Computed values

r2SCAN ΔSCF run on alpha-quartz SiO2 (space group P3_221, No. 154), (B_Si–Sn_Si) defect complex, charge -1, atom: O with 1 B at 1.48 Å and 1 Sn at 1.89 Å, 1.5 Å from the defect (remark: such values missed their lab check) finished: O 1s core-level shift relative to the perfect crystal = -2.45 eV, initial-state component of the oxygen 1s XPS chemical shift, referenced to the defect-free host = -1.61 eV, ΔE_B(O 1s) due to final-state effects (vs. the pristine host) = -0.84 eV
r2SCAN+rVV10 run on Si(111) surface with each topmost Si atom bonded to one H atom, etch step (*Si)GeH2F + H(g) → *Si• + GeH3F(g) (H• breaking the last Ge-Si back bond, from the Ge side), 1.15 nm² slab model (remark: its k-points omit Γ, so the gap may be too wide) finished: highest occupied level of the slab relative to the vacuum level before reaction = -5.24 eV, slab LUMO energy vs. vacuum before the reaction step = -3.81 eV, highest occupied energy level of the slab relative to vacuum after the reaction step and removal of any gaseous product = -5.06 eV, lowest unoccupied energy level of the slab relative to vacuum after the reaction step and removal of any gaseous product = -3.95 eV
RPBE-D3//r2SCAN+rVV10 run on SiH4 on the (0001) face of hydroxylated hexagonal La2O3 with 10.0 OH/nm², non-dissociative adsorption, θ = 0.83 nm⁻² (remark: not checked against measurements; one of several forms of this termination; the surface is metastable, as it has a lower form) finished: E_slab+ads − E_slab − E_ads,free = -0.23 eV
LAK on r2SCAN geometries run on a-In–Ga–Zn–O with cation ratio In:Ga:Zn = 5:1:6, In atom (with a share of the trapped electrons; neighbours O at 2.10, 2.12 and 2.15 Å; nearest metal Zn at 2.91 Å; 3.0 Å from the defect) at interstitial H (charge -1; as a hydroxyl; nearest metals In at 2.5 Å, In at 2.6 Å, Zn at 2.6 Å, Zn at 2.7 Å and In at 2.9 Å) (remark: such values missed their lab check, which had only other elements; a learned potential made the glass; it may ionize in a larger cell; metals trap two of the electrons, and in HSE06 such forms are almost never as stable as charge +1; includes a lasting rearrangement of the glass) finished: ¹¹⁵In nuclear quadrupole coupling constant (C_Q) = 311 MHz, η (EFG) = 0.38
r2SCAN+rVV10 run on (Y, Nb) co-doped monoclinic HfO2 (P21/c) with 12.5% Y and 12.5% Nb on the cation sites, zero stress, one Hf24Y4Nb4O64 special quasirandom structure (SQS) finished: mean static dielectric constant at fixed strain = 19.2, lowest principal static κ at fixed strain = 15.4, intermediate principal value of the clamped static dielectric tensor = 20.1, largest principal static dielectric constant at fixed strain = 22.1
HSE06 on r2SCAN geometries run on a-InGaZnO4 (cooling rate 270 K/ps), O vacancy (charge +1; the missing O was bonded to 2 In, 1 Ga and 1 Zn; nearest metals In at 1.9 Å, Zn at 2.3 Å, In at 2.8 Å, Ga at 3.3 Å and Ga at 3.4 Å) (remark: not checked against measurements; a learned potential made the glass; it may ionize in a larger cell; this form is never the stable one in HSE06) finished: overall ESR hyperfine broadening from In, Ga and H nuclei (standard deviation σ) = 498.1 mT, overall ESR hyperfine broadening from In, Ga and H nuclei (standard deviation σ, single dominant nucleus excluded) = 23.0 mT, spin participation ratio (as a fraction of a cell of about 170 atoms) = 0.029
r2SCAN+rVV10 run on (01-12) GaF3 at the fivefold site, reaction Ga* + F* + HCl(g) → GaCl* + HF(g) at a top Ga atom (originally bonded to 5 F), A = 2.01 nm² per surface cell (remark: not checked against measurements; a state may be metastable) finished: ligand uptake energy (negative = exothermic) = -0.05 eV
r2SCAN meta-GGA run on a-In–Ga–Zn–O with cation ratio In:Ga:Zn = 2:1:1, O atom (bonded to 2 In and 1 Ga; 2.97 Å from the defect) at an O vacancy holding one H (charge -1; as H on metal; the missing O was bonded to 3 In and 1 Ga; nearest metals In at 1.8 Å, In at 2.4 Å, Ga at 2.6 Å, In at 3.5 Å and In at 3.6 Å) (remark: such values missed their lab check; a learned potential made the glass; it may ionize in a larger cell; metals trap two of the electrons, and in HSE06 such forms are almost never as stable as charge +1; includes a lasting rearrangement of the glass) finished: oxygen-17 quadrupolar coupling C_Q = 5.05 MHz, η (EFG) = 0.53
r2SCAN ΔSCF run on wurtzite ZnO (space group P6_3mc, No. 186), (v_Zn–H_i) defect complex, charge -1, atom: O with 3 Zn at 1.90 Å, 2.1 Å from the defect (remark: such values missed their lab check) finished: O 1s core-level shift relative to the perfect crystal = -1.40 eV, initial-state component of the oxygen 1s XPS chemical shift, referenced to the defect-free host = -1.41 eV, ΔE_B(O 1s) due to final-state effects (vs. the pristine host) = 0.01 eV
CCSD(T)//ωB97X-D3(BJ) run on gas-phase reaction e + TeHI → TeI + H⁺ + 2e (remark: not checked against measurements) finished: thermochemical threshold at 0 K = 16.11 eV
rev-vdW-DF2 run on cubic Cu4Al (space group P2_13, No. 198) finished: minimum Al-Cu distance = 2.372 angstrom, nearest-neighbour Cu-Cu distance = 2.526 angstrom
LAK + Boltzmann transport with a constant mean free path run on cubic SrPt2 (space group Fd-3m, No. 227), crystal structure from r2SCAN (remark: not checked against measurements) finished: transverse Lorentz-force magnetoresistance Δρ/ρ (mean over three axes, B × MFP = 100 T nm) = 1.4 %, transverse Lorentz-force magnetoresistance Δρ/ρ (mean over three axes, B × MFP = 1000 T nm) = 52 %, longitudinal orbital MR (three-axis average, field × mean free path = 100 T nm) = 0.76 %, longitudinal orbital MR (three-axis average, field × mean free path = 1000 T nm) = 18 %